Relaxed structures from a DFT study of Cu on Ga's site at the As core of the Frank partial of vacancy type in GaAs (F-43m)

They can include metastable forms and reference structures, such as a clean host or a free molecule. Learned potentials proposed many of the starting structures, and made any amorphous part.

The defect in the dipole's cell (As308CuGa307), relaxed in r2SCAN:
616
Lattice="21.3215 -21.2769 -1.8854 20.0624 21.2769 1.9412 0 0 16.0337" pbc="T T T"
As 23.968 -11.874 0.048
Ga 26.29 -11.047 0.022
As 26.29 -8.587 0.03
Ga 21.699 -7.75 0.049
Ga 28.539 -7.625 0.001
As 33.073 -7.479 0.028
Ga 7.859 -6.633 0.044
Ga 35.269 -6.271 0.05
As 21.707 -5.304 0.046
As 28.512 -5.215 0.019
Ga 24.01 -4.543 0.037
As 7.904 -4.166 0.032
Ga 30.555 -3.889 0.032
As 35.276 -3.741 0.049
Ga 10.267 -3.603 -0.035
Ga 3.339 -2.958 0.032
As 24.106 -2.109 0.032
Ga 29.548 -1.703 0.034
Ga 26.37 -1.226 0.018
As 3.478 -0.476 0.045
As 37.703 -0.354 0.049
As 19.096 -18.337 0.093
Ga 21.482 -17.576 0.095
As 21.579 -15.112 0.072
Ga 23.94 -14.339 0.057
Ga 16.942 -14.089 0.073
As 16.996 -11.622 0.063
Ga 19.343 -10.941 0.062
Ga 12.428 -10.394 0.077
As 19.375 -8.49 0.056
As 12.444 -7.94 0.087
Ga 14.814 -7.391 0.06
As 14.851 -4.964 0.065
Ga 17.194 -4.324 0.065
Ga 37.631 -2.852 0.055
As 17.255 -1.906 0.085
Ga 19.569 -1.17 0.068
Ga 12.652 -0.561 0.109
Ga 14.93 2.139 0.214
As 12.556 1.788 0.921
Ga 9.569 7.441 1.716
As 9.572 9.939 1.846
As 7.396 6.142 1.926
As 14.087 7.641 1.936
Ga 11.688 11.301 1.902
Ga 27.476 -14.306 2.005
As 27.48 -11.802 2.027
Ga 29.705 -10.662 1.971
As 29.768 -8.191 2.012
Ga 25.15 -7.768 2.036
Ga 31.893 -6.802 2.03
As 25.149 -5.316 2.04
Ga 27.41 -4.392 2.023
As 31.889 -4.287 2.036
As 4.492 -3.839 2.033
Ga 6.878 -3.168 2.037
Ga 34.05 -2.94 2.045
As 27.728 -1.96 2.028
As 13.704 -1.715 2.046
Ga 23.008 -1.25 2.046
As 7.143 -0.667 2.024
As 34.062 -0.306 2.04
Ga 4.796 0.316 2.023
Ga 31.873 0.995 2.03
As 23.016 1.177 2.041
Ga 25.319 1.954 2.031
As 4.983 2.811 2.011
As 32.155 3.48 2.021
Ga 7.426 3.564 1.965
Ga 34.538 4.037 2.023
As 25.312 4.362 2.022
As 18.528 4.53 2.033
Ga 27.654 4.933 2.02
Ga 20.822 5.307 2.022
As 34.649 6.526 2.012
As 27.729 7.366 2.005
As 20.846 7.745 1.994
Ga 30.106 7.871 2.008
Ga 23.161 8.483 1.997
Ga 16.326 8.574 1.972
As 30.124 10.328 1.999
As 23.186 10.926 1.983
As 16.304 11.018 1.954
Ga 25.526 11.608 1.989
Ga 18.607 11.863 1.966
As 25.557 14.055 1.978
As 18.63 14.319 1.956
Ga 20.969 15.103 1.967
As 21.032 17.563 1.959
As 22.675 -18.404 2.1
Ga 17.928 -17.481 2.094
As 25.124 -15.15 2.059
As 18.056 -14.999 2.081
Ga 20.419 -14.269 2.076
As 20.474 -11.805 2.067
As 13.546 -11.328 2.07
Ga 22.813 -11.041 2.053
Ga 15.899 -10.713 2.074
As 22.837 -8.582 2.052
As 15.924 -8.266 2.073
As 8.955 -7.561 2.054
Ga 18.27 -7.62 2.066
Ga 11.305 -6.959 2.061
As 18.3 -5.184 2.067
As 11.317 -4.476 2.062
Ga 20.614 -4.454 2.058
Ga 13.725 -4.112 2.057
As 20.702 -2.018 2.057
Ga 16.085 -1.075 2.07
Ga 38.941 0.458 2.052
As 16.263 1.317 2.06
Ga 18.532 2.103 2.051
Ga 13.91 5.25 2.184
As 11.502 4.752 2.657
As 12.785 1.482 3.41
As 10.844 6.899 3.716
Ga 12.897 8.273 3.918
As 12.892 10.705 3.929
As 15.144 14.246 3.945
As 17.494 17.598 3.949
As 19.957 20.878 3.95
Ga 26.28 -11.046 4.033
As 26.285 -8.585 4.041
As 12.446 -7.928 4.043
Ga 28.522 -7.6 4.012
As 33.07 -7.47 4.042
As 28.503 -5.198 4.03
Ga 30.554 -3.887 4.036
As 35.274 -3.737 4.049
Ga 3.342 -2.958 4.028
As 17.26 -1.906 4.05
Ga 29.545 -1.702 4.016
Ga 19.573 -1.166 4.047
Ga 26.374 -1.235 4.048
As 3.485 -0.476 4.001
Ga 1.15 0.4 3.996
As 30.534 0.498 4.039
Ga 35.353 0.519 4.036
Ga 21.888 2.022 4.037
Ga 15.092 2.114 4.007
As 35.61 3.053 4.032
Ga 3.75 3.649 3.982
As 28.739 4.119 4.043
As 21.925 4.457 4.028
Ga 31.125 4.484 4.038
Ga 24.23 5.197 4.039
As 31.211 6.942 4.017
Ga 33.574 7.489 4.02
As 24.278 7.626 4
As 17.443 7.779 3.992
Ga 26.616 8.281 3.987
Ga 19.739 8.589 4.001
As 26.642 10.714 3.986
As 19.747 11.035 3.977
Ga 29.016 11.256 4
Ga 15.127 11.768 3.953
Ga 22.073 11.798 3.984
As 22.113 14.253 3.973
Ga 24.465 14.968 3.983
Ga 17.46 15.129 3.957
Ga 19.861 18.401 3.958
As 19.097 -18.337 4.1
Ga 21.484 -17.577 4.101
As 21.579 -15.113 4.081
Ga 23.938 -14.34 4.065
Ga 16.942 -14.094 4.087
As 23.962 -11.875 4.058
As 16.997 -11.625 4.083
Ga 19.345 -10.941 4.075
Ga 12.435 -10.383 4.059
As 19.377 -8.49 4.074
Ga 21.702 -7.752 4.062
Ga 14.813 -7.368 4.079
Ga 7.854 -6.634 4.059
Ga 35.27 -6.266 4.057
As 21.711 -5.306 4.065
As 14.842 -4.935 4.079
Ga 24.015 -4.547 4.051
Ga 17.192 -4.324 4.069
As 7.892 -4.164 4.063
Ga 37.63 -2.849 4.063
As 24.107 -2.112 4.057
Ga 12.704 -0.823 4.098
As 37.701 -0.351 4.054
Ga 8.224 0.108 4.138
As 26.405 1.147 4.05
As 19.594 1.265 4.065
As 8.574 2.595 4.061
As 15.188 4.5 4.09
Ga 17.448 5.349 4.051
Ga 10.26 -3.645 4.167
Ga 11.068 3.016 4.293
As 10.339 -1.224 4.785
Ga 28.617 1.829 4.803
Ga 9.524 7.369 5.778
As 9.582 9.899 5.833
As 7.336 6.153 5.899
Ga 11.681 11.311 5.924
Ga 27.479 -14.307 6.045
As 27.482 -11.802 6.035
Ga 29.703 -10.656 5.958
As 29.769 -8.183 6.006
Ga 31.888 -6.782 6.038
Ga 27.418 -4.395 6.046
As 31.885 -4.269 6.045
As 4.461 -3.845 6.04
As 27.752 -1.963 6.047
As 34.123 -0.335 6.049
Ga 4.652 0.342 6.026
Ga 31.933 0.874 6.041
Ga 25.225 1.913 6.042
As 4.942 2.824 5.996
As 32.152 3.416 6.031
Ga 7.366 3.606 6.003
Ga 34.523 4.028 6.036
As 25.348 4.343 6.026
Ga 27.676 5.065 6.024
Ga 20.837 5.302 6.039
As 34.648 6.518 6.027
As 13.993 7.506 5.954
As 27.714 7.462 6.012
As 20.871 7.742 5.999
Ga 30.109 7.89 6.015
Ga 16.255 8.51 5.987
Ga 23.18 8.488 6.004
As 30.132 10.343 6.007
As 23.192 10.928 5.99
As 16.279 10.974 5.964
Ga 25.535 11.59 5.997
Ga 18.589 11.842 5.976
As 25.558 14.042 5.99
As 18.621 14.305 5.964
Ga 20.963 15.097 5.973
As 21.032 17.559 5.963
As 22.673 -18.402 6.11
Ga 17.93 -17.482 6.102
As 25.125 -15.145 6.074
As 18.059 -15.001 6.091
Ga 20.421 -14.27 6.086
As 20.478 -11.806 6.078
As 13.536 -11.301 6.079
Ga 22.816 -11.042 6.067
Ga 15.893 -10.701 6.088
As 22.842 -8.583 6.065
As 15.912 -8.249 6.094
Ga 25.155 -7.769 6.052
As 8.97 -7.568 6.06
Ga 18.262 -7.613 6.079
Ga 11.353 -7.082 6.074
As 25.155 -5.317 6.055
As 18.282 -5.176 6.083
As 11.407 -4.656 6.078
Ga 20.6 -4.452 6.069
Ga 13.75 -4.032 6.087
Ga 6.827 -3.164 6.063
Ga 34.066 -2.95 6.054
As 20.656 -2.016 6.073
As 13.878 -1.601 6.079
Ga 22.972 -1.256 6.058
Ga 16.222 -1.042 6.07
As 6.911 -0.634 6.082
Ga 38.95 0.458 6.059
As 22.944 1.172 6.054
As 16.148 1.361 6.075
Ga 18.459 2.114 6.056
As 18.543 4.54 6.064
Ga 14.013 5.06 6.129
As 12.059 3.497 6.526
As 10.364 -1.184 7.306
Ga 28.617 1.833 7.276
As 10.663 6.923 7.838
Ga 12.683 -0.504 7.912
Ga 12.836 8.203 7.944
As 12.87 10.662 7.935
Ga 28.545 -7.628 8.037
As 33.066 -7.457 8.048
As 28.517 -5.217 8.046
As 7.909 -4.162 8.045
Ga 10.271 -3.606 7.976
Ga 3.345 -2.953 8.046
Ga 26.37 -1.228 8.038
Ga 8.323 0.211 7.957
Ga 1.148 0.402 8.033
As 30.533 0.499 8.04
As 26.404 1.153 8.034
As 35.613 3.05 8.039
Ga 3.745 3.656 7.994
As 28.737 4.128 8.014
As 21.941 4.455 8.041
Ga 31.125 4.487 8.019
Ga 24.242 5.196 8.016
As 31.212 6.947 8.019
Ga 33.572 7.507 8.025
As 24.279 7.626 8.014
As 17.472 7.803 7.984
Ga 26.617 8.279 8.033
Ga 19.765 8.6 7.994
As 26.641 10.712 8.013
As 19.757 11.043 7.982
Ga 29.012 11.254 8.01
Ga 15.109 11.756 7.958
Ga 22.08 11.802 7.991
As 15.137 14.242 7.951
As 22.11 14.254 7.981
Ga 24.459 14.963 7.987
Ga 17.457 15.128 7.964
As 17.496 17.6 7.955
Ga 19.869 18.405 7.964
As 19.982 20.883 7.955
As 19.097 -18.338 8.108
Ga 21.483 -17.575 8.112
As 21.581 -15.112 8.092
Ga 23.941 -14.337 8.084
Ga 16.944 -14.089 8.094
As 23.97 -11.874 8.07
As 16.999 -11.621 8.089
Ga 26.292 -11.047 8.054
Ga 19.347 -10.939 8.082
Ga 12.432 -10.384 8.095
As 26.294 -8.588 8.054
As 19.377 -8.487 8.08
As 12.443 -7.926 8.108
Ga 21.702 -7.75 8.069
Ga 14.801 -7.332 8.099
Ga 7.865 -6.632 8.059
Ga 35.269 -6.263 8.068
As 21.708 -5.303 8.07
As 14.82 -4.882 8.119
Ga 24.012 -4.544 8.058
Ga 17.18 -4.304 8.089
Ga 30.557 -3.887 8.056
As 35.275 -3.736 8.066
Ga 37.632 -2.849 8.072
As 24.104 -2.109 8.056
As 17.227 -1.883 8.119
Ga 29.547 -1.703 8.056
Ga 19.551 -1.16 8.091
As 3.484 -0.468 8.055
As 37.703 -0.352 8.065
Ga 35.355 0.517 8.062
As 19.567 1.271 8.067
Ga 21.869 2.022 8.065
Ga 15.058 2.137 8.123
As 8.546 2.85 8.059
As 15.212 4.532 8.149
Ga 17.468 5.383 8.08
Ga 10.598 4.469 8.215
As 12.659 1.89 8.36
Ga 9.447 7.589 9.823
As 14.103 7.654 9.941
As 9.52 10.04 9.896
Ga 11.681 11.332 9.93
Ga 27.413 -4.392 10.046
As 4.498 -3.829 10.048
Ga 6.887 -3.163 10.049
As 27.73 -1.96 10.048
As 7.161 -0.647 10.034
Ga 4.795 0.318 10.035
Ga 31.875 0.996 10.047
Ga 25.306 1.956 10.05
As 4.922 2.821 10.022
As 32.156 3.481 10.038
Ga 7.3 3.627 10.027
Ga 34.539 4.038 10.041
As 25.309 4.364 10.043
Ga 27.653 4.935 10.039
Ga 20.86 5.313 10.048
As 7.338 6.195 9.96
As 34.651 6.527 10.03
As 27.73 7.369 10.023
As 20.861 7.752 10.012
Ga 30.108 7.875 10.026
Ga 23.173 8.489 10.015
Ga 16.35 8.59 9.982
As 30.128 10.334 10.017
As 23.194 10.932 10
As 16.308 11.03 9.967
Ga 25.533 11.613 10.006
Ga 18.615 11.871 9.982
As 25.563 14.06 9.995
As 18.633 14.326 9.972
Ga 20.973 15.109 9.983
As 21.036 17.568 9.975
As 22.665 -18.405 10.122
Ga 17.932 -17.484 10.112
As 25.121 -15.148 10.094
As 18.06 -15.003 10.098
Ga 20.422 -14.272 10.097
Ga 27.471 -14.301 10.087
As 20.478 -11.808 10.085
As 27.478 -11.799 10.068
As 13.546 -11.321 10.088
Ga 22.816 -11.043 10.076
Ga 15.896 -10.696 10.091
Ga 29.702 -10.657 10.066
As 22.841 -8.585 10.071
As 15.918 -8.24 10.093
As 29.769 -8.186 10.061
Ga 25.152 -7.77 10.059
Ga 18.267 -7.605 10.084
As 8.966 -7.545 10.072
Ga 11.315 -6.928 10.08
Ga 31.894 -6.799 10.064
As 25.152 -5.318 10.059
As 18.287 -5.167 10.089
As 11.316 -4.434 10.086
Ga 20.605 -4.446 10.076
As 31.891 -4.285 10.059
Ga 13.688 -3.908 10.095
Ga 34.052 -2.939 10.065
As 20.684 -2.008 10.08
As 13.6 -1.445 10.103
Ga 22.995 -1.245 10.064
Ga 16.04 -1.035 10.104
As 34.063 -0.306 10.058
Ga 38.942 0.458 10.068
As 22.998 1.183 10.064
As 16.196 1.353 10.108
Ga 18.489 2.112 10.082
As 18.574 4.54 10.068
Ga 14.048 5.262 10.152
As 11.594 4.792 10.512
As 10.85 6.895 11.674
Ga 12.905 8.284 11.922
As 12.891 10.714 11.938
Ga 28.519 -7.595 12.05
Ga 3.343 -2.958 12.045
Ga 29.548 -1.701 12.036
As 3.485 -0.475 12.015
Ga 1.149 0.399 12.012
As 35.613 3.052 12.049
Ga 3.732 3.653 12.028
As 31.213 6.946 12.035
Ga 33.576 7.493 12.037
As 24.281 7.63 12.021
As 17.462 7.808 12.007
Ga 26.62 8.287 12.006
Ga 19.756 8.605 12.016
As 26.649 10.723 12.005
As 19.757 11.049 11.993
Ga 29.023 11.269 12.017
Ga 15.129 11.774 11.97
Ga 22.082 11.807 12.001
As 15.145 14.251 11.96
As 22.12 14.262 11.99
Ga 24.472 14.976 12
Ga 17.462 15.132 11.974
As 17.496 17.601 11.965
Ga 19.863 18.402 11.974
As 19.958 20.88 11.964
As 19.098 -18.34 12.12
Ga 21.485 -17.58 12.128
As 21.579 -15.117 12.104
Ga 23.938 -14.344 12.1
Ga 16.941 -14.096 12.099
As 23.962 -11.878 12.083
As 16.998 -11.628 12.09
Ga 26.279 -11.047 12.07
Ga 19.345 -10.941 12.088
Ga 12.438 -10.372 12.075
As 26.284 -8.586 12.065
As 19.377 -8.49 12.084
As 12.444 -7.913 12.06
Ga 21.702 -7.751 12.075
As 33.078 -7.487 12.063
Ga 14.799 -7.312 12.082
Ga 7.855 -6.628 12.076
Ga 35.271 -6.271 12.077
As 21.71 -5.305 12.075
As 28.502 -5.194 12.056
As 14.812 -4.858 12.084
Ga 24.013 -4.544 12.064
Ga 17.175 -4.297 12.09
As 7.889 -4.156 12.082
Ga 30.556 -3.886 12.059
As 35.276 -3.741 12.067
Ga 37.631 -2.85 12.08
As 24.106 -2.11 12.068
As 17.223 -1.877 12.079
Ga 19.546 -1.151 12.068
Ga 26.372 -1.23 12.061
As 37.703 -0.352 12.07
As 30.536 0.499 12.055
Ga 35.354 0.517 12.054
As 26.406 1.151 12.062
As 19.554 1.279 12.101
Ga 21.86 2.026 12.061
Ga 15.094 2.189 12.097
As 8.419 2.616 12.056
As 28.74 4.123 12.061
As 21.926 4.46 12.065
Ga 31.127 4.486 12.055
As 15.229 4.563 12.119
Ga 24.233 5.199 12.065
Ga 17.487 5.385 12.067
Ga 10.254 -3.626 12.196
Ga 8.218 0.098 12.17
Ga 10.783 3.265 12.171
Ga 12.666 -0.647 12.321
As 12.714 1.762 12.331
Ga 28.619 1.831 12.815
As 10.32 -1.215 12.852
As 7.378 6.119 13.94
Ga 9.645 7.226 13.904
As 9.629 9.81 13.87
Ga 29.734 -10.698 13.976
As 29.778 -8.214 14.022
Ga 4.641 0.335 14.049
As 4.931 2.813 14.027
As 32.153 3.416 14.047
As 25.351 4.345 14.048
Ga 27.679 5.068 14.043
As 34.648 6.518 14.043
As 14.003 7.539 13.954
As 27.716 7.466 14.03
As 20.863 7.743 14.02
Ga 30.111 7.895 14.032
Ga 16.255 8.524 13.998
Ga 23.175 8.487 14.023
As 30.135 10.35 14.024
As 23.191 10.928 14.008
As 16.285 10.984 13.978
Ga 11.688 11.285 13.954
Ga 25.534 11.592 14.014
Ga 18.592 11.848 13.993
As 25.56 14.045 14.007
As 18.623 14.309 13.981
Ga 20.965 15.099 13.99
As 21.034 17.561 13.979
As 22.68 -18.405 14.137
Ga 17.928 -17.484 14.119
As 25.143 -15.154 14.096
As 18.055 -15.003 14.106
Ga 20.416 -14.272 14.103
Ga 27.513 -14.33 14.072
As 20.474 -11.807 14.093
As 27.496 -11.818 14.055
As 13.535 -11.302 14.092
Ga 22.81 -11.041 14.084
Ga 15.893 -10.705 14.087
As 22.838 -8.582 14.079
As 15.913 -8.254 14.075
Ga 25.148 -7.764 14.067
As 8.968 -7.566 14.079
Ga 18.262 -7.614 14.086
Ga 11.351 -7.077 14.094
Ga 31.892 -6.8 14.056
As 25.152 -5.313 14.068
As 18.284 -5.178 14.085
As 11.402 -4.651 14.1
Ga 20.6 -4.451 14.077
Ga 27.411 -4.384 14.061
As 31.889 -4.282 14.063
Ga 13.742 -4.013 14.134
As 4.453 -3.853 14.059
Ga 6.817 -3.168 14.081
Ga 34.066 -2.956 14.072
As 20.657 -2.017 14.076
As 27.75 -1.955 14.06
Ga 22.972 -1.255 14.067
Ga 16.195 -1.017 14.116
As 6.892 -0.649 14.102
As 34.124 -0.338 14.066
Ga 38.951 0.455 14.077
Ga 31.935 0.874 14.056
As 22.947 1.172 14.061
Ga 25.228 1.916 14.052
Ga 18.423 2.118 14.114
Ga 7.361 3.572 14.117
Ga 34.525 4.028 14.051
As 18.511 4.546 14.105
Ga 13.887 5.094 14.066
Ga 20.814 5.302 14.07
As 13.854 -1.582 14.219
As 16.099 1.387 14.178
As 11.98 3.506 14.259
Ga 28.619 1.832 15.287
As 10.335 -1.169 15.376
As 10.88 6.552 15.868
Ga 8.268 0.241 15.985
As 26.407 1.155 16.045
Ga 3.761 3.644 16.034
As 28.74 4.127 16.029
Ga 31.127 4.487 16.035
Ga 24.235 5.196 16.035
As 31.213 6.947 16.035
Ga 33.572 7.506 16.04
As 24.275 7.626 16.032
As 17.439 7.78 16.004
Ga 12.804 8.15 15.959
Ga 19.735 8.582 16.012
As 12.886 10.626 15.951
As 26.639 10.712 16.03
As 19.745 11.03 15.999
Ga 29.011 11.256 16.028
Ga 15.106 11.745 15.976
Ga 22.069 11.792 16.008
As 15.14 14.234 15.969
As 22.103 14.246 15.998
Ga 24.452 14.958 16.005
Ga 17.457 15.126 15.982
As 17.497 17.599 15.973
Ga 19.869 18.403 15.983
As 19.983 20.881 15.974
Ga 1.148 0.399 16.054
As 30.534 0.499 16.054
Ga 35.354 0.515 16.078
As 19.597 1.26 16.077
Ga 21.889 2.02 16.076
As 8.675 2.753 16.05
As 35.612 3.048 16.056
As 21.933 4.454 16.062
Ga 17.339 5.35 16.097
Ga 26.614 8.279 16.051
As 15.042 4.54 16.155
Cu 10.772 4.085 16.384
